According to r2SCAN meta-GGA, interstitial H paired with Zr substituting for Cu in Cu in Fm-3m (supercell of 108 sites, pair distance 4.07 Å, 1 shared host neighbour, H with 6 neighbouring Cu) (remark: not checked against measurements) has a binding energy (positive if they attract) of 0.023 eV.
According to rev-vdW-DF2 on r2SCAN+rVV10 geometries, one Re atom on unsupported monolayer h-BN with a di-vacancy defect (remark: the same calculation in r2SCAN+rVV10 missed its lab check; a second code binds it more weakly) has a binding energy (at its deepest site, against the free atom, positive if bound) of 8.71 eV and an energy relative to the free atom (at the transition state for passing through) of -7.56 eV.
At the RPBE on r2SCAN+rVV10 geometries level, one platinum atom on an unsupported GaS monolayer with one sulfur vacancy on the upper side (remark: the same calculation in r2SCAN+rVV10 missed its lab check) shows a binding energy (at its deepest site, against the free atom, positive if bound) of 6.02 eV and an energy relative to an adatom on the pristine sheet (at its deepest site) of -3.47 eV.
At the HSE06+rVV10 on r2SCAN+rVV10 geometries level, one ruthenium atom on an unsupported GaSe monolayer with one selenium vacancy on the upper side (remark: the same calculation in r2SCAN+rVV10 missed its lab check) shows a binding energy (at its deepest site, against the free atom, positive if bound) of 6.82 eV and an energy relative to an adatom on the pristine sheet (at its deepest site) of -5.58 eV.
According to r2SCAN+rVV10, one Al atom on free-standing monolayer 1H-WS2 with one S vacancy in the upper face (remark: this method missed its lab check) has a binding energy (at its deepest site, against the free atom, positive if bound) of 2.60 eV, an energy relative to the free atom (at the transition state for passing through) of 2.29 eV, an energy relative to bulk Al (at its deepest site) of 1.13 eV, an energy relative to bulk Al (at the transition state for passing through) of 6.02 eV, an energy relative to an adatom on the pristine sheet (at its deepest site) of -1.52 eV and an energy relative to an adatom on the pristine sheet (at the transition state for passing through) of 3.37 eV.
At the HSE06+rVV10 on r2SCAN+rVV10 geometries level, Pt on free-standing pristine graphene under +6% biaxial strain (tensile) (remark: the same calculation in r2SCAN+rVV10 missed its lab check) shows a binding energy (at its deepest site, against the free atom, positive if bound) of 2.13 eV and an energy relative to the free atom (at the transition state for passing through) of 2.54 eV.
At the RPBE on r2SCAN+rVV10 geometries level, one Ti atom on substrate-free graphene with a V6 hole (one C6 ring removed) and one F attached to each of its 6 rim atoms (remark: the same calculation in r2SCAN+rVV10 missed its lab check; a lower state that displaces an atom of the sheet isn't counted) shows a binding energy (at its deepest site, against the free atom, positive if bound) of 1.48 eV and an energy relative to an adatom on the pristine sheet (at its deepest site) of -0.36 eV.
According to RPBE on r2SCAN+rVV10 geometries, Cd (single atom) / free-standing pristine 1L 1H-WS2 (remark: the same calculation in r2SCAN+rVV10 missed its lab check) has a binding energy (at its deepest site, against the free atom, positive if bound) of -0.15 eV and an energy relative to the free atom (at the transition state for passing through) of 9.85 eV.
According to rev-vdW-DF2 on r2SCAN+rVV10 geometries, one Ga atom on free-standing graphene with a divacancy whose 4 rim atoms are replaced by N (remark: the same calculation in r2SCAN+rVV10 missed its lab check) has a binding energy (at its deepest site, against the free atom, positive if bound) of 4.79 eV and an energy relative to an adatom on the pristine sheet (at its deepest site) of -3.77 eV.
According to rev-vdW-DF2 on r2SCAN+rVV10 geometries, one Y atom on free-standing monolayer 1H-WS2 with two S vacancies, one in each face and as close as they can be (remark: the same calculation in r2SCAN+rVV10 missed its lab check) has a binding energy (at its deepest site, against the free atom, positive if bound) of 4.67 eV, an energy relative to the free atom (at the transition state for passing through) of 1.11 eV, an energy relative to an adatom on the pristine sheet (at its deepest site) of -2.74 eV and an energy relative to an adatom on the pristine sheet (at the transition state for passing through) of 3.04 eV.
According to RPBE on rescaled r2SCAN geometries, the O_i–P_Al defect pair in Al in Fm-3m (supercell of 108 sites, pair distance 4.57 Å, 1 shared host neighbour, O with 4 neighbouring Al) (remark: not checked against measurements; takes r2SCAN's k-mesh correction, which is too large for this functional) has a binding energy (positive if they attract) of 0.044 eV.
At the RPBE-D3(0) on r2SCAN+rVV10 geometries level, one O atom on free-standing pristine monolayer h-BN (remark: barely checked against measurements) shows a binding energy (at its deepest site, against the free atom, positive if bound) of 1.60 eV and an energy relative to ½ O2 (at its deepest site) of 1.28 eV.
According to r2SCAN+rVV10, Cd (single atom) / free-standing pristine 1L 1H-MoTe2 (remark: this method missed its lab check) has a binding energy (at its deepest site, against the free atom, positive if bound) of 0.25 eV, an energy relative to the free atom (at the transition state for passing through) of 2.85 eV, an energy relative to bulk Cd (at its deepest site) of 1.08 eV and an energy relative to bulk Cd (at the transition state for passing through) of 4.18 eV.
According to RPBE on r2SCAN+rVV10 geometries, one Rh atom on a free-standing 1H-WS2 sheet with a WS3 vacancy complex cut from the top side, three S neighbours of the missing W being absent (remark: the same calculation in r2SCAN+rVV10 missed its lab check) has a binding energy (at its deepest site, against the free atom, positive if bound) of 6.04 eV, an energy relative to the free atom (at the transition state for passing through) of -4.89 eV, an energy relative to an adatom on the pristine sheet (at its deepest site) of -3.99 eV and an energy relative to an adatom on the pristine sheet (at the transition state for passing through) of -2.84 eV.
At the RPBE on r2SCAN+rVV10 geometries level, 1T-TiS2 monolayer, free-standing, with one top-side S point vacancy and one Pt atom (remark: the same calculation in r2SCAN+rVV10 missed its lab check) shows a binding energy (at its deepest site, against the free atom, positive if bound) of 4.16 eV, an energy relative to the free atom (at the transition state for passing through) of -2.20 eV, an energy relative to an adatom on the pristine sheet (at its deepest site) of -0.52 eV and an energy relative to an adatom on the pristine sheet (at the transition state for passing through) of 1.45 eV.
At the r2SCAN+rVV10 on rev-vdW-DF2 geometries level, one W atom on free-standing pristine monolayer 1H-TaS2 (remark: this method missed its lab check; noisy, as this method makes the sheet falsely magnetic) shows a binding energy (at its deepest site, against the free atom, positive if bound) of 5.89 eV and an energy relative to the free atom (at the transition state for passing through) of -3.23 eV.
At the r2SCAN+rVV10 level, single Pb atom on unsupported graphene with a six-carbon pore, one hexagon in size, whose 6 pore-edge atoms are substituted by O (remark: this method missed its lab check) shows a binding energy (at its deepest site, against the free atom, positive if bound) of 0.92 eV, an energy relative to bulk Pb (at its deepest site) of 2.18 eV and an energy relative to an adatom on the pristine sheet (at its deepest site) of -0.45 eV.
At the HSE06+rVV10 on r2SCAN+rVV10 geometries level, Bi (single atom) / free-standing pristine 1L 1H-WSe2 (remark: the same calculation in r2SCAN+rVV10 missed its lab check) shows a binding energy (at its deepest site, against the free atom, positive if bound) of 0.34 eV and an energy relative to the free atom (at the transition state for passing through) of 5.90 eV.
At the r2SCAN+rVV10 level, 1T-PtSe2 monolayer, free-standing, with one top-side Se point vacancy and one Fe atom (remark: this method missed its lab check) shows a binding energy (at its deepest site, against the free atom, positive if bound) of 4.50 eV, an energy relative to bulk Fe (at its deepest site) of 0.38 eV and an energy relative to an adatom on the pristine sheet (at its deepest site) of -2.33 eV.
According to rev-vdW-DF2 on r2SCAN+rVV10 geometries, one Fe atom on free-standing monolayer 1H-MoS2 with two S vacancies, one in each face and as close as they can be (remark: the same calculation in r2SCAN+rVV10 missed its lab check) has a binding energy (at its deepest site, against the free atom, positive if bound) of 3.60 eV, an energy relative to the free atom (at the transition state for passing through) of -1.49 eV, an energy relative to an adatom on the pristine sheet (at its deepest site) of -1.31 eV and an energy relative to an adatom on the pristine sheet (at the transition state for passing through) of 0.79 eV.
According to r2SCAN+rVV10, one Re atom on free-standing pristine monolayer GaS (remark: this method missed its lab check; a second code binds it more weakly) has a binding energy (at its deepest site, against the free atom, positive if bound) of 4.20 eV.
According to rev-vdW-DF2 on r2SCAN+rVV10 geometries, one Sc atom on free-standing monolayer 1H-WSe2 with two Se vacancies, one in each face and as close as they can be (remark: the same calculation in r2SCAN+rVV10 missed its lab check) has a binding energy (at its deepest site, against the free atom, positive if bound) of 4.07 eV, an energy relative to the free atom (at the transition state for passing through) of -1.18 eV, an energy relative to an adatom on the pristine sheet (at its deepest site) of -2.59 eV and an energy relative to an adatom on the pristine sheet (at the transition state for passing through) of 0.31 eV.
At the RPBE on rev-vdW-DF2 geometries level, one Y atom on suspended single-layer 1H-TaS2 with one O substituting for S on the upper side (remark: the same calculation in r2SCAN+rVV10 missed its lab check) shows a binding energy (at its deepest site, against the free atom, positive if bound) of 6.46 eV, an energy relative to the free atom (at the transition state for passing through) of -2.73 eV, an energy relative to an adatom on the pristine sheet (at its deepest site) of -0.59 eV and an energy relative to an adatom on the pristine sheet (at the transition state for passing through) of 3.14 eV.
At the rev-vdW-DF2 level, Ta/1H-NbS2 monolayer with one upper-face S monovacancy (one Ta atom, no substrate) (remark: the same calculation in r2SCAN+rVV10 missed its lab check) shows a binding energy (at its deepest site, against the free atom, positive if bound) of 7.43 eV, an energy relative to the free atom (at the transition state for passing through) of -5.71 eV, an energy relative to bulk Ta (at its deepest site) of 0.83 eV, an energy relative to bulk Ta (at the transition state for passing through) of 2.55 eV, an energy relative to an adatom on the pristine sheet (at its deepest site) of 0.49 eV and an energy relative to an adatom on the pristine sheet (at the transition state for passing through) of 2.21 eV.